Computed values

According to r2SCAN ΔSCF, Zn on Al's site next to interstitial Cu in alpha-Al2O3 (space group R-3c) (charge 0, atom: Cu with 6 O at 2.00 to 2.14 Å and 2 Al at 2.17 to 2.31 Å, part of the defect) (remark: such values missed their lab check, which had only other elements) has a core-level Cu 2p binding-energy shift (relative to Cu on Al's site at charge -2) of 2.44 eV, an initial-state part of the Cu 2p shift (relative to Cu on Al's site at charge -2) of 2.42 eV and a final-state (screening) part of the Cu 2p shift (relative to Cu on Al's site at charge -2) of 0.02 eV. At the HSE06 ΔSCF on r2SCAN geometries level, the (Cl$_\text{O}$–Cl$_\text{O}$) defect complex in cubic dicopper oxide (space group Pn-3m) (charge 0, atom: Cu with 1 O at 2.03 Å, 1 Cl at 2.22 Å and 4 Cu at 2.41 to 2.49 Å, part of the defect) (remark: such values missed their lab check, which had only other elements) shows a core-level Cu 2p binding-energy shift (relative to the perfect crystal) of 0.16 eV. According to r2SCAN ΔSCF, the (Cu$_\text{i}$–Lu$_\text{Hf}$) defect complex in monoclinic hafnium dioxide (charge -2, atom: Cu with 4 O at 1.96 to 2.38 Å, 4 Hf at 2.55 to 2.79 Å and 1 Lu at 2.60 Å, part of the defect) (remark: such values missed their lab check, which had only other elements) has a core-level Cu 2p binding-energy shift (relative to Cu on Hf's site at charge -3) of 2.14 eV, an initial-state part of the Cu 2p shift (relative to Cu on Hf's site at charge -3) of 2.78 eV and a final-state (screening) part of the Cu 2p shift (relative to Cu on Hf's site at charge -3) of -0.64 eV.